Calculated properties

In experiments on unstrained Fe0.2Co0.8 (alloy), the saturation moment per atom is 1.95 μB. When FeCo4 in I4/mmm (-1% uniaxial strain along [100]) is calculated with DFT (LDA), the net magnetization is 1.72 μB/atom.
When ZnPbSSe in P3m1 is calculated with PET-OMat-S (machine-learned potential), the lowest zone-center optical phonon frequency (negative if imaginary) is 27.67 1/cm.